Computed values

r²SCAN ΔSCF on r²SCAN+rVV10 geometries run on pristine TiN(100), C atom (in C3H8N; bonded to 3 H and C) of the adsorbed product of the step Hf(NEtMe)4 → Hf(NEtMe)3* + NEtMe*, coverage 0.86 per nm² (remark: not checked against measurements; the product may have lower forms) finished: initial-state part of the C 1s shift (relative to C bonded to 3 H and C in gaseous Hf(NEtMe)4, after adding the adsorbate-free surface's work function) = 0.46 eV